With r2SCAN, we obtain for La-doped InGaZnO4 (R3m, 11.1% of In sites substituted, 1.4×10²¹ cm⁻³) (crystal with Ga and Zn in separate layers, periodic array of neutral dopants, at the undoped r2SCAN lattice, site symmetry m) (remark: not checked against measurements; the cell's shape limits the site symmetry) a mean radius R1 of the first coordination shell of La of 2.381 Å, a shortest distance from La to an atom in its first coordination shell of 2.369 Å, a max. La NN distance of 2.391 Å, a La off-center displacement of 0.00 Å and a mean undoped-host bond length at the substitution site of 2.188 Å.